DFT results

Calculations on Sn2NiFeNb2 [I-42d] with PBEsol yield a volume of 17 Å³ per atom.
With r2SCAN0, we obtain for Ga4C3 [R-3m] a volume of 12 Å³ per atom.